thermal ALD of Mo on Mo(110) from MoH2(EtCp)2, then chd, doses: 10 Pa for 2 s then 100 Pa for 10 s, with 5 s purges, chd: 1,3-cyclohexadiene; a mean-field microkinetic model on r2SCAN+rVV10//rev-vdW-DF2 (worse than guessing on published processes) (remark: this model missed its lab check; the precursor already loosens a ligand as it lands; the model has no sink for the precursor's carbon, so any that stays limits growth; no growth of Mo, with solid C favoured; that may be false, as this functional puts deposition too far uphill); net number of Mo atoms deposited per unit area per cycle at 100 °C: 0.00 atoms/nm²
Cp2MoH2/SiH₂I₂ thermal ALD of Mo₃Si on Si-terminated Mo₃Si(110), doses: 10 Pa for 2 s then 100 Pa for 10 s, with 5 s purges; a mean-field microkinetic model on RPBE//rev-vdW-DF2 (worse than guessing on published processes) (remark: this model missed its lab check; growth from the precursor alone may be false; the model has no sink for the precursor's carbon, so any that stays limits growth; some by-products' volatility is assumed; no growth of Mo3Si, with solid C favoured; that may be false, as this functional puts deposition too far uphill); net number of Mo atoms deposited per unit area per cycle at 200 °C: 0.00 atoms/nm²; net number of Si atoms deposited per unit area per cycle at 200 °C: 0.00 atoms/nm²; net number of Si atoms deposited per unit area per cycle at 400 °C: 0.0066 atoms/nm²
Mo(C₆H₆)₂-then-N₂H₄ thermal ALD of Mo₂N on Mo/N-terminated β-Mo₂N (001), doses: 10 Pa for 2 s then 100 Pa for 10 s, with 5 s purges; a mean-field microkinetic model on r2SCAN+rVV10//rev-vdW-DF2 (worse than guessing on published processes) (remark: this model missed its lab check; the model lacks some of a nitride's states, so a lack of growth may be false; the model has no sink for the precursor's carbon, so any that stays limits growth; saturation is unsure, as dense layers rebuild the surface; no growth of Mo2N; that may be false, as this functional puts deposition too far uphill; the lack of growth may be false, as a ligand can't leave in the model); net number of Mo atoms deposited per unit area per cycle at 100 °C: 0.00 atoms/nm²; net number of N atoms deposited per unit area per cycle at 100 °C: 0.00 atoms/nm²
thermal ALD of MoSi2 on Mo/Si-terminated tetragonal MoSi2(110) from MoH2Cp2, then SiHCl3, then H2, doses: 10 Pa for 2 s then 100 Pa for 10 s then 100 Pa for 10 s, with 5 s purges; a mean-field microkinetic model on RPBE//rev-vdW-DF2 (worse than guessing on published processes) (remark: this model missed its lab check; the precursor already loosens a ligand as it lands; the model has no sink for the precursor's carbon, so any that stays limits growth; some by-products' volatility is assumed; no growth of MoSi2, with solid C favoured; that may be false, as this functional puts deposition too far uphill); net number of Mo atoms deposited per unit area per cycle at 400 °C: -0.13 atoms/nm²; net number of Si atoms deposited per unit area per cycle at 400 °C: -0.25 atoms/nm²
thermal ALD process for Mo₅Si₃ with Mo(C₆H₆)₂ as the first precursor and SiH₂Cl₂ as the second reactant on Si-terminated Mo₅Si₃(110), doses: 10 Pa for 2 s then 100 Pa for 10 s, with 5 s purges; a mean-field microkinetic model on optB88-vdW//rev-vdW-DF2 (worse than guessing on published processes) (remark: this model missed its lab check; the model has no sink for the precursor's carbon, so any that stays limits growth; some by-products' volatility is assumed; no growth of Mo5Si3; that may be false, as this functional puts deposition too far uphill; the lack of growth may be false, as a ligand can't leave in the model); net number of Mo atoms deposited per unit area per cycle at 100 °C: 0.00 atoms/nm²; net number of Si atoms deposited per unit area per cycle at 100 °C: 0.00 atoms/nm²